Calculated properties

At the r2SCAN+rVV10 level, polar orthorhombic (Pca21) Hf0.5Zr0.5O2 with La on 6.25% of the cation sites, Gd on 6.25% of the cation sites and compensating vacancies on 3.12% of the O sites (stress-free, one quasi-random Hf14Zr14La2Gd2O62 cell) shows an average effective coordination number of La of 7.0, a mean interatomic distance from La to its bonded neighbors of 2.414 angstrom, an average effective coordination number of Hf of 6.5, a mean interatomic distance from Hf to its bonded neighbors of 2.124 angstrom, an average effective coordination number of Zr of 6.5 and a mean interatomic distance from Zr to its bonded neighbors of 2.145 angstrom.